formula	case	theory	remark	energy to split into supported clusters of 3 and 2 atoms [eV]
Rh_5 on Si(111) terminated with 1 ML CH3, counted as one CH3 per top Si atom	lowest form found, unreacted with the surface	r2SCAN+rVV10	this method missed its lab check; may include a change of the surface itself; rests on an intact structure that is metastable against reacting with the surface	3.75